Calculated properties

In4YAl3N8 [Cm] by SCAN → atomic volume 14 Å³ per atom
ordered GaSe₀.₅S₀.₅ [P3m1] by PBE+D3(BJ) → atomic volume 23 Å³ per atom